Simulation summary

[PBEsol] (0001)-oriented hexagonal La2O3 with a hydroxylated surface (OH coverage: 10.0 nm⁻²), band of the O-H stretch of weakly hydrogen-bonded OH bonded to Hf and two La (one mode per cell) at the reacting site after the step O-H* + HfCl4 → O-HfCl3* + HCl, in-plane cell area of 1.2 nm² (remark: such values missed their lab check in r2SCAN+rVV10; one of several forms of this termination; the product may have lower forms): harmonic frequency ω = 3540 1/cm
[rev-vdW-DF2] uncoated RuO2(110) substrate, ordered monolayer of the amine C6H7N (R-NH2 → RNH2*, R = phenyl) (remark: this kind of calculation missed its lab check; r2SCAN+rVV10's magnetism here may be an artefact; at one density or more, without spin, though the layer may be magnetic): grafting density σ with minimum energy per molecule (σ = 2.55, 3.4 or 5.1) = 2.55 molecules/nm²
[r²SCAN+rVV10] bare Mo(110), surface Mo atom (bonded to 10 Mo, and to Co of the adsorbate; 0.1 Å above the adsorbate-free surface's top heavy atom) beside intact adsorbed CoCp2, coverage 0.89 per nm² (remark: partly dissociated, with a bond stretched by over 18%): smallest bonded Mo–Mo distance = 2.65 Å, Mo-Mo bond length (max) = 3.39 Å, Mo(surface)-Co(adsorbate) bond distance = 2.34 Å
[r²SCAN ΔSCF on r²SCAN+rVV10 geometries] hydroxylated m-HfO2(-111) with 2.3 terminal OH, 2.3 bridging OH and 2.3 H2O per nm², C atom (bonded to 3 H and N; one of 4 alike) of intact adsorbed Hf(NEtMe)4, adsorbate coverage of 0.76 per nm² (remark: not checked against measurements; at best metastable, as a reacted form is lower; a bond of the surface opens): core-level shift of C 1s, referenced to C bonded to 3 H and N in isolated Hf(NEtMe)4, mean of 4 such atoms = -0.85 eV, initial-state term of the C 1s BE shift, ref. C bonded to 3 H and N in gaseous Hf(NEtMe)4 (average of 4 such atoms) = 0.18 eV, screening contribution to the C 1s CLS relative to gas-phase TEMAHf (C bonded to 3 H and N, averaged over 4 such atoms) = -1.03 eV
[r2SCAN] TaN (space group Fm-3m, cubic), freestanding 1.32 nm (100) film, 6-atomic-layer-thick film: separation of atomic planes 1 and 2 from the top after relaxation = 2.244 Å, separation of atomic planes 2 and 3 from the top after relaxation = 2.252 Å, separation of atomic planes 3 and 4 from the top after relaxation = 2.249 Å
[HSE06 on r²SCAN geometries] 4.9 nm⁻² single-silanol α-cristobalite SiO2(101) modified by 2.5 nm⁻² HCl, recoil ejection of H3O from the surface, outward-normal kick to the whole H3O, not covalently bound, O 0.99 Å below the topmost atom, 1.63 nm² surface cell at 0 K (remark: not checked against measurements; it's an ion on the surface but leaves neutral, so this includes moving an electron): frozen-fragment dissociation energy for loss of neutral H3O = 6.47 eV
[r2SCAN] HfN (space group Fm-3m, cubic), Cd_Hf, element-rich limits at μi = μi(pure element) or where a vacancy formation energy reaches zero, other compounds neglected (remark: not checked against measurements): solution energy of Cd under Hf-rich conditions, relative to bulk Cd = 3.87 eV, solution energy of Cd under N-rich conditions, relative to bulk Cd = 2.99 eV
[r2SCAN] amorphous Ga-Zn-O with Ga:Zn = 1:1, O atom (bonded to 2 Ga and 1 Zn; 3.55 Å from the defect) at interstitial H (charge -1; as H on metal; nearest metals Zn at 1.6 Å, Zn at 1.7 Å, Ga at 3.2 Å, Ga at 3.2 Å and Ga at 3.5 Å) (remark: not checked against measurements; a learned potential made the glass; usually not the lowest form at this charge; includes a lasting rearrangement of the glass; without the cell's charged background, about 0.2 eV higher per unit of positive charge; with the core hole its sign may differ): initial-state oxygen 1s core-electron binding energy minus its mean value in the film without defects = 0.16 eV, defect-induced initial-state shift in the O 1s binding energy of the same atom = 0.07 eV